Computed values

At the GGA-PBEsol level, TiV₂Co₆Sn₃ (Immm, orthorhombic) (at a pressure of 16 GPa) (remark: without LO-TO splitting) shows a highest phonon wavenumber at q = 0 (without LO–TO splitting) of 303 cm^-1.
According to r2SCAN meta-GGA, Ta₅Fe (P4/mmm, tetragonal) (remark: without LO-TO splitting) has a highest phonon wavenumber at q = 0 (without LO–TO splitting) of 230 cm^-1.